Within r2SCAN ΔSCF, an O atom (neighbours Ga at 1.83 Å (which has 4 O), Zn at 1.96 Å (4 O), In at 2.06 Å (5 O)) in low-density amorphous InGaZnO₄ (5.53 g/cm³) (sample 4, generated by quenching, no defect introduced) (remark: not checked against measurements; a learned potential made the glass) is found to have a core-level O 1s binding-energy shift (relative to its element's mean in the defect-free film) of -0.23 eV.
Within LAK ΔSCF on r2SCAN geometries, a random atom in a-InGaZnO (In:Ga:Zn = 1:3:6) (free of defects) (remark: not checked against measurements; a learned potential made the glass) is found to have a core-level O 1s binding-energy shift (relative to its element's mean in the defect-free film, mean over the 3 sites where it's bonded to 1 In and 3 Zn) of -0.57 eV, a core-level Zn 2p binding-energy shift (relative to its element's mean in the defect-free film, mean over 8 sites) of 0.06 eV, a core-level Zn 2p binding-energy shift (relative to its element's mean in the defect-free film, lowest of 8 sites) of -0.40 eV, a core-level Zn 2p binding-energy shift (relative to its element's mean in the defect-free film, highest of 8 sites) of 0.63 eV and a scatter (1σ) of the core-level Zn 2p binding-energy shift (over 8 sites) of 0.36 eV.
An O atom (bonded to 3 Ti at 2.09 to 2.40 Å and 2 Zr at 2.21 to 2.28 Å; 1.4 Å outside the electrode's outer plane that the polarization points away from) in a stack of orthorhombic Hf0.5Zr0.5O2 between TiN(111) electrodes with 5.6 more O per nm² was studied in PBEsol ΔSCF on r2SCAN geometries (remark: atoms' shifts narrowly missed their lab check; one small model of the interface; the oxide has a head-to-head domain wall; the shift's zero is unsure by a few tenths of an eV), where its core-level O 1s binding-energy shift (relative to the mean line 3 to 5.5 Å from the metal in the orthorhombic Hf0.5Zr0.5O2) equals -0.42 eV, its initial-state part of the O 1s shift (relative to the mean line 3 to 5.5 Å from the metal in the orthorhombic Hf0.5Zr0.5O2) equals 0.11 eV and its final-state (screening) part of the O 1s shift (relative to the mean line 3 to 5.5 Å from the metal in the orthorhombic Hf0.5Zr0.5O2) equals -0.53 eV.
Within PBEsol ΔSCF on r2SCAN geometries, an O atom (bonded to 3 Al at 1.81 to 1.82 Å; 3.7 Å into the amorphous Al2O3 from the electrode's outer plane) in a stack of amorphous Al2O3 between TaN(001) electrodes with 4.8 more O per nm² (remark: atoms' shifts narrowly missed their lab check; one small model of the interface; the stack has a lower, rebuilt form; the shift's zero is unsure by a few tenths of an eV) is found to have a core-level O 1s binding-energy shift (relative to the mean line 3 to 5.5 Å from the metal in the amorphous Al2O3) of 0.38 eV, an initial-state part of the O 1s shift (relative to the mean line 3 to 5.5 Å from the metal in the amorphous Al2O3) of 0.51 eV and a final-state (screening) part of the O 1s shift (relative to the mean line 3 to 5.5 Å from the metal in the amorphous Al2O3) of -0.13 eV.
Within PBEsol ΔSCF on r2SCAN geometries, the complex formed by an interstitial H atom and Si-site Ge (Hᵢ–Ge_Si) in α-quartz silicon(IV) oxide [P3₂21] (charge -1, atom: O with 1 H at 0.98 Å and 1 Si at 1.59 Å, 1.0 Å from the defect) (remark: such values missed their lab check) is found to have a core-level O 1s binding-energy shift (relative to the perfect crystal) of -1.71 eV.
Within HSE06 ΔSCF on r2SCAN geometries, an O atom (neighbours Zn at 1.82 Å (which has 3 O), In at 2.11 Å (6 O), In at 2.21 Å (5 O), In at 2.36 Å (5 O); 2.58 Å from the defect) at an O vacancy holding two H (charge 0; as two H on metals; the missing O was bonded to 3 In and 1 Zn; nearest metals In at 2.0 Å, In at 2.2 Å, In at 2.3 Å, Zn at 3.1 Å and Ga at 3.6 Å) in a-InGaZnO (In:Ga:Zn = 2:1:1) (remark: not checked against measurements; a learned potential made the glass) is found to have a core-level O 1s binding-energy shift (relative to its element's mean in the defect-free film) of 0.34 eV.
Within PBEsol ΔSCF on HSE06 geometries, an O atom (bonded to 1 H at 1.00 Å and 2 Si at 1.74 Å; bonded to the added H; 2.6 Å into the amorphous SiO2 from the interface) at interstitial H (charge +1; 3.0 Å into the amorphous SiO2 from the interface) in a stack of Si(110)–SiO₂ interface (remark: atoms' shifts narrowly missed their lab check; one small model of the interface) is found to have a core-level O 1s binding-energy shift (relative to the mean line inside the amorphous SiO2 without the defect) of 2.93 eV, an initial-state part of the O 1s shift (relative to the mean line inside the amorphous SiO2 without the defect) of 3.05 eV and a final-state (screening) part of the O 1s shift (relative to the mean line inside the amorphous SiO2 without the defect) of -0.12 eV.
Within PBEsol ΔSCF on r2SCAN+rVV10 geometries, an O atom (bonded to C, and to Ru of the surface; one of 3 alike) of intact adsorbed tricarbonyl(2,3-dimethylbutadiene)ruthenium on bare Ru(0001) (coverage 0.99 per nm²) (remark: not checked against measurements; at best metastable, as a reacted form is lower) is found to have a core-level O 1s binding-energy shift (relative to O bonded to C in gaseous Ru(dmbd)(CO)3, after adding the adsorbate-free surface's work function) of -2.96 eV.